First-principles data

Formula, Symmetry, System, Functional, Remark, Energy of formation [eV]
WMoRu6, P-6m2, "neutral W-on-Ru antisite (site 2 of 2), 24-atom cell, from the pure elements", WC, doubtful: it includes the strain energy of another functional's geometry, 0.52